Simulation summary

We ran r2SCAN+rVV10 on Y4SbPTe2 [P2/m] and found that its volume is 28 Å³ per atom. When LaScRuO₆ [P312] is calculated with r2SCAN meta-GGA, the volume is 14 Å³ per atom. When MgCu₄Ge [F4̄3m] is calculated with r2SCAN meta-GGA, the volume is 13 Å³ per atom. When Mg₁₄ZnMnO₁₆ [P4/mmm] is calculated with r2SCAN+U, the volume is 9 Å³ per atom. We ran r2SCAN meta-GGA on Zr₂MoAg [P4/mmm] and found that its volume is 19 Å³ per atom. When Cs₃Pu₃SbSe₈ [R3̄m] is calculated with r2SCAN+rVV10, the volume is 35 Å³ per atom. We ran r2SCAN meta-GGA on La₂Pt₂Ge [Immm] and found that its volume is 23 Å³ per atom. We ran r2SCAN meta-GGA on Ca₈In₂SiN₄ [Ibam] and found that its volume is 23 Å³ per atom. When MnZrCl6 [R-3] is calculated with r2SCAN+U+rVV10, the volume is 24 Å³ per atom. We ran r2SCAN meta-GGA on LiTl₂Rh₃F₁₂ [R3̄m] and found that its volume is 15 Å³ per atom. When KLiCeS3 [P21/m] is calculated with r2SCAN+rVV10, the volume is 25 Å³ per atom. When CaCu₄Ag₈ [I4/mmm] is calculated with r2SCAN meta-GGA, the volume is 17 Å³ per atom.